Cd1 Pb2 S1 Se2 (Imm2, #44); mBEEF (remark: doubtful); average electron effective mass 0.23 m0
Ba1 N2 S2 Sr4 (C2/m, #12); r²SCAN; average electron effective mass 0.34 m0
AgScMnCl6 (P312); r2SCAN+rVV10 (remark: doubtful); average electron effective mass 1.68 m0
Cd1 K1 Li1 Te2 (I4̄m2, #119); LDA; average electron effective mass 0.14 m0
Li1 Na1 O4 Pd3 (Imm2, #44); LDA (remark: doubtful); average electron effective mass 1.64 m0
F4 Fr2 Zn1 (I4/mmm, #139); GGA-PBEsol; average electron effective mass 0.36 m0
Ga3 Li3 Pd1 Pt2 Zr3 (Imm2, #44); r²SCAN (remark: doubtful); average electron effective mass 1.52 m0
As1 I1 Se1 (P3m1, #156); rev-vdW-DF2 (remark: doubtful); average electron effective mass 0.25 m0
ordered Ga₀.₈Al₀.₂Sb (I4̄m2, #119); TASK; average electron effective mass 0.06 m0
Cs2Mg2Si2O7 (P-31m); TM; average electron effective mass 0.38 m0
As1 Na1 Sr1 (F4̄3m, #216); rMGGAC (remark: doubtful); average electron effective mass 0.23 m0
Cl1 I2 Rb3 (Cmcm, #63); r2SCAN+rVV10; average electron effective mass 0.37 m0
S2 Se1 Te3 Zn6 (P1, #1); HISS; average electron effective mass 0.16 m0
Bi1 Ca2 Rb2 Sb1 (P4mm, #99); HSE; average electron effective mass 0.19 m0
MgHgZn3S3Te2 (Cm); r2SCAN+rVV10; average electron effective mass 0.15 m0
ZnSnO₃ (zinc metastannate) (Amm2, #38); TASK; average electron effective mass 0.32 m0
Al1 As4 B1 Ga2 (R3m, #160); HSE; average electron effective mass 0.14 m0
Br6 Cd1 Na2 Sn1 (R3, #146); GGA-PBEsol; average electron effective mass 0.65 m0
Cd2Mg5O7 (R3m); GGA-PBEsol; average electron effective mass 0.31 m0
TiGeO4 (I-4m2), +1.2% biaxial strain in the (001) plane; r²SCAN (remark: doubtful); average electron effective mass 1.11 m0
Ag2 Cd1 Se2 Si1 Te2 (C2, #5); PBEsol+D3; average electron effective mass 0.06 m0
VCoSi (F-43m); GGA-PBEsol; average electron effective mass 0.34 m0
Ca2 O6 Sc1 Ta1 (I4/m, #87); WC (remark: doubtful); average electron effective mass 0.91 m0
In1 O1 Se2 Y1 (P4/nmm, #129); HSE; average electron effective mass 0.21 m0